Simulation summary

* TiAl (P4/mmm), L10 structure, in compression along [110], other stresses relaxed: DFT (PBEsol) true compressive stress (at 12% compressive strain) 28.0 GPa
* Ga2O3 (C2/m), β-gallia-type structure, axes b < c < a, β = 104°, in compression along [001], other stresses relaxed: DFT (r2SCAN) (remark: past the first instability in r2SCAN) true compressive stress (at 24% compressive strain) 91.8 GPa, true compressive stress (at 24.2% compressive strain) 93.7 GPa, true compressive stress (at 24.5% compressive strain) 93.7 GPa, true compressive stress (at 25% compressive strain) 93.2 GPa, true compressive stress (at 25.5% compressive strain) 88.1 GPa, true compressive stress (at 26% compressive strain) 77.1 GPa
* WC (P-6m2), WC-type structure, in compression along [10-10], other stresses relaxed: DFT (PBEsol) true compressive stress (at 12% compressive strain) 88.6 GPa, true compressive stress (at 14% compressive strain) 101.6 GPa, true compressive stress (at 15.3% compressive strain) 103.9 GPa, true compressive stress (at 15.8% compressive strain) 103.7 GPa
* RuSi (Pm-3m), in compression along [111], other stresses relaxed: RPBE (remark: past the first instability in r2SCAN) true compressive stress (at 12% compressive strain) 66.3 GPa, true compressive stress (at 14% compressive strain) 89.8 GPa, true compressive stress (at 16% compressive strain) 117.9 GPa, true compressive stress (at 18% compressive strain) 150.8 GPa, true compressive stress (at 20% compressive strain) 188.6 GPa, true compressive stress (at 22% compressive strain) 230.3 GPa